Task: estimate the r²SCAN result for amorphous SiO2/largely crystalline HfO2 with a mixed oxide layer of 50% Ag and 50% Tl (remark: a learned potential made the glass).
Answer: threshold shift -0.949 V, added thickness 2.260 Å and energy per cation from its crystalline oxide -0.414 eV